Calculations on GeSi5C5Sn in R3 with PBE yield an electron effective mass m* of 0.36 m0.
Calculations on InAlSb2 in P-4m2 with GW (G₀W₀@LDA) yield a theoretical lowest direct band-gap energy E_dir of 1.051 eV.